DFT results

[r²SCAN on HSE06 geometries] monoclinic HfO₂ in P2₁/c, Nb–Zr complex (Nb_Hf–Zr_Hf), charge -1, spin 1, about C1 symmetry, nucleus: O with 3 Hf at 2.12 to 2.20 Å and 1 Nb at 2.25 Å, 2.25 Å from the atom with the most spin: ¹⁷O quadrupolar coupling constant CQ = -1.05 MHz, Voronoi atomic spin population ρ = 0.047 electrons